DFT (r2SCAN) gives Hg2CN2Cl2 (#14) an energy of formation of -0.1 eV per atom.
hybrid DFT (HSE06) gives Tl2CdPd3 (#191) an energy of formation of -0.4 eV per atom.
vdW-DF3-opt2 gives IrAg2Br6 (#162) an energy of formation of -0.3 eV per atom.
DFT (r2SCAN) predicts that AgScS2 (C2) has an energy of formation of -1.4 eV per atom.
r2SCAN+rVV10 predicts that Tl2AuPd3Se (#129) has an energy of formation of -0.3 eV per atom.
DFT (r2SCAN) predicts that PbLa3H (#221) has an energy of formation of -0.5 eV per atom.
DFT (r2SCAN) gives KPdSn (P21/m) an energy of formation of -0.4 eV per atom.
DFT (r2SCAN) gives CsSrBiO3 (P-3m1) an energy of formation of -2.0 eV per atom.
DFT-PBE predicts that Ir3La2Ge (#166) has an energy of formation of -0.7 eV per atom.
vdW-DF3-opt2 predicts that thallium oxychloride (#59) has an energy of formation of -0.8 eV per atom.
DFT (r2SCAN) predicts that Hf5Al2N3 (#166) has an energy of formation of -1.3 eV per atom.
DFT (r2SCAN) predicts that CaLi4As2 (#194) has an energy of formation of -1.0 eV per atom.